Formula, Space group, System, Theory, Result
CaTi2O4-type MgAl2O4, -, "+1% uniaxial strain along [001], other dimensions held", rigid-ion Morse (force field), strain-induced change in total energy 0.974 meV/atom; longitudinal stress in uniaxial tension (+) or compression (−) 3.633 GPa
Ni4 Pd1 Sc1, F-43m, +3% uniaxial strain along [110], SevenNet-0 (machine-learned potential), strain-induced change in total energy 4.664 meV/atom; longitudinal stress in uniaxial tension (+) or compression (−) 3.823 GPa
Hf2 S1 Se5 Sn1, P3m1, +0.8% uniaxial strain along [11-20], PET-OMAD-S+D3(BJ) (machine-learned potential), strain-induced change in total energy 0.462 meV/atom; longitudinal stress in uniaxial tension (+) or compression (−) 0.819 GPa
In1 O4 V1, Cmcm, "+1.6% uniaxial strain along [100], other dimensions held", DFT-LDA, strain-induced change in total energy 2.199 meV/atom; longitudinal stress in uniaxial tension (+) or compression (−) 3.318 GPa
27R-SiC, -, -2% uniaxial strain along [0001], GFN1-xTB (tight binding), strain-induced change in total energy 6.164 meV/atom; longitudinal stress in uniaxial tension (+) or compression (−) -8.780 GPa
K2NiF4-type Ca2SiO4, -, +1% biaxial strain in the (100) plane, BEEF-vdW, strain-induced change in total energy 1.682 meV/atom; average in-plane stress (tensile positive) 2.728 GPa
B1 S3 Y1, C2/m, "+2.25% biaxial strain in the (001) plane, other dimensions held", r²SCAN, strain-induced change in total energy 10.70 meV/atom; average in-plane stress (tensile positive) 3.999 GPa
Al2 Ru1, I4/mmm, "-2.25% uniaxial strain along [110], other dimensions held", HSE, strain-induced change in total energy 8.577 meV/atom; longitudinal stress in uniaxial tension (+) or compression (−) -9.213 GPa